* SrCu(SeO3)2 (space group C2/c), (100) surface, ending in O over Se, from the bulk band edges: hybrid DFT (HSE06) electron affinity χ 3.25 eV
* Ba₂InSbO₆ (space group Fm3̄m, No. 225), N substitutional on O: r2SCAN with HSE06 band edges ZPL for capture of a valence-band hole (initial charge state -1) 2.34 eV, structural relaxation energy after a defect of charge -1 captures a hole 0.86 eV, ⟨ħω⟩ (h⁺ capture, initial q = -1) 48 meV, lower bound on the HR factor for hole capture at charge -1 17.9, classical activation barrier to radiationless hole capture at a centre of charge -1 0.64 eV, photoluminescence peak energy for radiative recombination of a valence-band hole with the defect in charge state -1 1.48 eV
* zinc blende BN, C substitutional on B neighboring H at an interstitial site: hybrid DFT (HSE06) trap level E_t − E_v (+/2+) 1.53 eV, trap depth E_c − E_t (+/2+) 4.27 eV, trap level E_t − E_v (0/+) 2.60 eV, donor ionization energy (0/+) 3.20 eV, trap level E_t − E_v (2-/0) 5.61 eV, trap depth E_c − E_t (2-/0) 0.18 eV
* zircon-type ScVO₄, H at an interstitial site: r2SCAN with HSE06 band edges (remark: further charges may be stable) trap level E_t − E_v (0/+) 3.15 eV, donor ionization energy (0/+) 1.01 eV